Calculated properties

Q: What does r²SCAN+rVV10 give for one CO molecule in amorphous SiO2 of ordinary density, built by bond switching (at one cell's bottleneck, in a ring of 8 Si and 8 O atoms, centred 2.41 Å from the nearest atom of the undisturbed glass, closest contact C to O 2.49 Å) (remark: not checked against measurements; the glass is a bond-switching model)?
A: The permeation energy barrier ΔE_perm (top of the easiest pathway through the glass, with the free gas as zero) is 0.62 eV, the activation energy for diffusion, from the most stable site to the top of the easiest path through the glass is 0.95 eV and the ΔZPE (permeation barrier) is 0.06 eV.

Q: What does r²SCAN+rVV10 give for one H2 molecule in organosilicate glass (SiCOH) with CH3/Si = 2/3 (Si₂₇C₁₈O₄₅H₅₄ model) (at the migration bottleneck of one glass model, centred 1.58 Å from the nearest atom before gas insertion, tightest contact 2.11 Å from guest H to host H) (remark: not checked against measurements; the glass is a bond-switching model)?
A: The permeation energy barrier ΔE_perm (top of the easiest pathway through the glass, with the free gas as zero) is 0.06 eV, the activation energy for diffusion, from the most stable site to the top of the easiest path through the glass is 0.17 eV and the ΔZPE (permeation barrier) is 0.07 eV.

Q: What does r²SCAN on r²SCAN+rVV10 geometries give for one NO molecule in organosilicate glass (SiCOH) with CH2 as a quarter of its bridges (modelled as Si32C16O48H32) (at one cell's bottleneck, in a ring of 7 Si, 1 C and 6 O atoms, centred 2.06 Å from the nearest atom of the undisturbed glass, closest contact O to H 2.13 Å) (remark: not checked against measurements; the glass is a bond-switching model; the search can miss sites where the gas takes an electron or reacts)?
A: The permeation energy barrier ΔE_perm (top of the easiest pathway through the glass, with the free gas as zero) is 1.00 eV and the activation energy for diffusion, from the most stable site to the top of the easiest path through the glass is 1.14 eV.

Task: estimate the r²SCAN on r²SCAN+rVV10 geometries result for one CH4 molecule in methyl-terminated OSG (SiCOH) with Me/Si ≈ 0.33 (Si₃₀C₁₀O₅₅H₃₀ cell) (at the migration bottleneck of one glass model, centred 1.69 Å from the nearest atom before gas insertion, tightest contact 1.99 Å from guest H to host H) (remark: not checked against measurements; the glass is a bond-switching model; a lower path may be missing).
Answer: permeation energy barrier ΔE_perm (top of the easiest pathway through the glass, with the free gas as zero) 0.78 eV and activation energy for diffusion, from the most stable site to the top of the easiest path through the glass 0.90 eV

Q: What does r²SCAN+rVV10 give for one H2 molecule in hydrogenated amorphous silicon carbonitride (a-SiCN:H, 39 at.% H, Si₃₆N₂₂C₂₈H₅₄ cell) (at the migration bottleneck of one glass model, centred 2.11 Å from the nearest atom before gas insertion, tightest contact 1.90 Å from guest H to host H) (remark: not checked against measurements; the glass is a bond-switching model; what the saddle joins is unconfirmed; the top is approximate, as no saddle converged)?
A: The permeation energy barrier ΔE_perm (top of the easiest pathway through the glass, with the free gas as zero) is 0.08 eV, the activation energy for diffusion, from the most stable site to the top of the easiest path through the glass is 0.17 eV and the ΔZPE (permeation barrier) is 0.07 eV.

Q: What does PBE0-D3(BJ) on r²SCAN+rVV10 geometries give for one HCl molecule in a-SiC:H with 42 at.% H (modeled as Si₄₀C₄₄H₆₀) (bottleneck aperture in one simulation box, ringed by 10 Si and 10 C atoms, centered 1.63 Å from the closest atom of the empty glass, 1.46 Å H-to-H closest contact) (remark: not checked against measurements; the glass is a bond-switching model; for the intact gas, which may also react with the glass)?
A: The permeation energy barrier ΔE_perm (top of the easiest pathway through the glass, with the free gas as zero) is 1.99 eV and the activation energy for diffusion, from the most stable site to the top of the easiest path through the glass is 2.52 eV.